Simulation summary

Ti2Zr2S7Se [P3m1] by HSE06+D3(BJ) → calculated Eg^dir 0.784 eV, median optical excitation energy 3.765 eV